r²SCAN predicts that SrBe(CO3)2 (C2) has a bulk modulus (K) of 45 GPa, a modulus of elasticity in shear of 24 GPa and a modulus of elasticity of 62 GPa.
r2SCAN+DMFT at 600 K with a fixed double counting, paramagnetic predicts that FePd₂Cd (P4/mmm) (double counting: fixed, bands: r2scan, kelvin: 600) has an Eg (DMFT, paramagnetic) of 0.0 eV, a largest screened local moment along one axis from paramagnetic DMFT of 2.86 μ_B and a largest equal-time local moment along one axis in DMFT of 2.94 μ_B.
HSE predicts that NiTaO4 (I41md) has a modulus of elasticity (HSE06) of 250 GPa, a G_HSE06 of 97 GPa and a bulk modulus (K) of 196 GPa.
r2SCAN+U predicts that MnCrNbO₆ (P4₂nm) has a largest atomic magnetic moment of 2.63 μ_B, a spontaneous magnetization of 0.00 T and an E(lowest non-FM order) − E(FM) of -4 meV per magnetic atom.
r2SCAN+U predicts that MnAuF₃ (P1) (remark: the magnetic order is undecided) has a magnetic moment of 0.05 μ_B/atom.
r²SCAN gives the (001) surface of Mn2FeS3 (I-4m2) (remark: may be polar) a surface formation energy of 0.76 J/m^2.
r2SCAN+U+rVV10 gives CuSe₂O₅ (C2/c) a formation enthalpy of -0.85 eV/atom.
r²SCAN predicts that PtTiTe4 (P2/m) (remark: the magnetic order is undecided) has a largest atomic magnetic moment of 0.11 μ_B, a spontaneous magnetization of 0.01 T, a magnitude of the spin polarisation P at the Fermi energy of 40 % and an E(lowest non-FM order) − E(FM) of 0.1 meV per magnetic atom.
r²SCAN predicts that Li₃YCo₂Zr₂N₆ (001) (Cm) has a surface formation energy of 1.01 J/m^2.
r2SCAN+rVV10 gives CrVTe4 (Pnma) a formation enthalpy of -0.44 eV/atom.
r²SCAN predicts that Na₂BaMgI₆ (R3) has a bulk modulus B0 of 17 GPa.
r2SCAN+rVV10 gives Bi₃GaSe₆ (C2/m) a D_calc of 6.88 g/cc, a decomposition energy (negative if stable) of 22 meV per atom and a cohesive energy of 3.17 eV/atom.
r2SCAN+DMFT at 600 K with J = 0.5 eV and a fixed double counting gives TiMn2GaC2 (P63/mmc) (j: 0.5, double counting: fixed, bands: r2scan, kelvin: 600) a proportion of states on the magnetic ions at the poorer edge of the DMFT band gap, defined as 0 if the gap is absent or set by a broad band of 0.00 %.
derived from r2SCAN and from the RPA on formation and cohesion (on r2SCAN's orbitals) gives NiRhAl₂ (P4/mmm) a RPA heat of formation per unit volume of 10.72 kJ/cm³.
r2SCANh gives Li₃Ag₂Al₅S₁₀ (Pna2₁) a calculated bandgap energy of 3.92 eV.
r²SCAN predicts that LiAl₄BO₈ (F-43m) has a mean atomic volume of 8.2 Å^3/atom.
r2SCAN+rVV10 gives MoAuAsS (R3m) a mean atomic volume of 17.6 Å^3/atom.
r2SCAN+U predicts that Cu5FeSc6O13 (P-6m2) has a net magnetization after relaxing the spin orientations of 0.00 T and a net magnetisation per magnetic atom with non-collinear spins allowed of 0.00 μ_B.
r²SCAN predicts that Co8NiPd (P4/m) has a magnetic moment of 1.66 μ_B/atom.
r2SCAN+rVV10 gives PbSn₆GeS₈ (R3) a mean atomic volume of 25.9 Å^3/atom.
r²SCAN predicts that MnFeGa₂ (P4/mmm) has a magnetic moment of 0.18 μ_B/atom.
r²SCAN gives Fe₄Al₉ (P4/mmm) a mean atomic volume of 15.1 Å^3/atom.
r²SCAN predicts that NaV3O5 (Cmcm) has a largest atomic magnetic moment of 1.46 μ_B, a spontaneous magnetization of 0.00 T and an E(lowest non-FM order) − E(FM) of -111 meV per magnetic atom.
r²SCAN predicts that MnHf₂TaN₅ (Cm) has a D_calc of 9.70 g/cc and a cohesive energy of 6.73 eV/atom.
r²SCAN gives Al₂Hf₃N₅ (I4/mmm) a mean atomic volume of 10.6 Å^3/atom.
r2SCAN+U gives Cu₃FeRh₄O₉ (P-6m2) (remark: the magnetic order is undecided) a largest atomic magnetic moment of 3.63 μ_B and a spontaneous magnetization of 0.00 T.
r²SCAN predicts that Li2SiF6 (P321) has a modulus of elasticity in shear of 31 GPa and a modulus of elasticity of 78 GPa.
r2SCAN+rVV10 predicts that Bi₂IrO₇ (Imma) has a largest atomic magnetic moment of 0.81 μ_B, a spontaneous magnetization of 0.00 T, a magnitude of the spin polarisation P at the Fermi energy of 0.00 % and an E(lowest non-FM order) − E(FM) of -97.1 meV per magnetic atom.
r²SCAN gives MoN₂ (P6₃/mmc) a magnetic moment of 0.00 μ_B/atom.
r2SCAN+D4 gives Bi₃O₂Se₃ (I4/mmm) a calculated bandgap energy of 0.62 eV.
r2SCAN+U gives BaCoInO4 (P63) a magnetic moment of 0.00 μ_B/atom.
r²SCAN gives NaBe₄N₃ (Cmcm) a calculated bandgap energy of 4.45 eV.